First-principles data

We ran rVV10 on a two-dimensional (2D) nanosheet of H3CdSI3 [P1] (1-layer) and found that its effective mass of electrons is 0.42 m0.

We ran PBEsol on substitutional La on the Sr site (La_{Sr}) in Sr2RuAlO6 [Fm-3m] (1/8 substitution) (remark: not the ground state) and found that its substitutional energy is -2.27 eV.

When CaTeO4 [Pbcn] is calculated with HSE06, the calculated largest eigenvalue gap in the neighborhood of the Fermi level is 4.483 eV and the calculated occupied-unoccupied gap is 4.483 eV.

When substitutional Au on the Pt site (Au_{Pt}) in Fe2PtPd [P2/m] (1/8 substitution) is calculated with HSE03, the DOS near EF (about ±0.4 eV) is 0.424 states/eV per atom, the DOS spin polarization near EF is -56.94 %, the net spin magnetisation per cell is 57.76 Bohr magnetons and the highest spin moment of any atom is 3.438 Bohr magnetons.

We ran AM05 on substitutional Sr on the Cs site (Sr_{Cs}) in Cs2PtF6 [P-3m1] (dopant: Sr, 16.7%) and found that its net spin magnetisation per cell is 1 Bohr magnetons and its highest spin moment of any atom is 0.200 Bohr magnetons.

We ran PBEsol on substitutional Ge on the Sb site (Ge_{Sb}) (site 1 of 2) in Sr8Sb5Te [I-4] (1/10 substitution) and found that its DOS near EF (about ±0.4 eV) is 0.507 states/eV per atom.

We ran WC on the (100) surface of Co2PtNi [I4/mmm] (7.2 Å film) and found that its DOS near EF (about ±0.2 eV) is 1.449 states/eV per atom, its DOS spin polarization near EF is -73.77 % and its highest spin moment of any atom is 1.972 Bohr magnetons.

When a (100) film of BaMgIn3 (about 7 Å thick, with Tl for the outermost In) is calculated with r2SCAN, the workfunction is 3.71 eV.